We ran PBEsol on HSE06 geometries on a complex of a Cl-for-C substitution and H in an interstitial position in 4H-silicon carbide (4H polytype, charge -1, spin 1/2, on the hexagonal site of C, about C1 symmetry) and found that its sum of C atomic spin populations is 0.34 electrons, its sum of Cl atomic spin populations is 0.02 electrons, its sum of H atomic spin populations is 0.00 electrons and its sum of Si atomic spin populations is 0.64 electrons.
We ran DD-PBE0 on HSE06 geometries on C in an interstitial position in α-quartz silica (charge +1, spin 1/2, about C1 symmetry) (remark: a lower, rearranged state exists) and found that its sum of C atomic spin populations is 0.20 electrons, its sum of O atomic spin populations is 0.60 electrons and its sum of Si atomic spin populations is 0.20 electrons.